{"compound": "dissociation of adsorbed Mo(cyclo[CCHCHCHCHCH]) into Mo* and cyclo[CCHCHCHCHCH]* on Mo(321)", "method": "optB88-vdW//rev-vdW-DF2", "remark": "the same calculation in rev-vdW-DF2 missed its lab check; the barrier may be far too high, as the path may not begin at the reactant's lowest pose", "Ea from the adsorbed reactant [eV]": 1.43}
{"compound": "dissociation of adsorbed SiC into adsorbed C and Si atoms on the Al/Sc-terminated Al3Sc(111) surface", "method": "RPBE//rev-vdW-DF2", "Ea from the adsorbed reactant [eV]": 0.78}
{"compound": "surface decomposition of CH3CHCH2* to CH3CHCH* + H* on the Si termination of tetragonal-phase WSi2(112)", "method": "r²SCAN+rVV10//rev-vdW-DF2", "remark": "the same calculation in rev-vdW-DF2 missed its lab check", "Ea from the adsorbed reactant [eV]": 1.22, "transition-state energy relative to the gas-phase reactant [eV]": -0.32}
{"compound": "the reaction CH3O* → CH3* + O* on Si-terminated NiSi2(111)", "method": "RPBE//rev-vdW-DF2", "Ea from the adsorbed reactant [eV]": 2.34}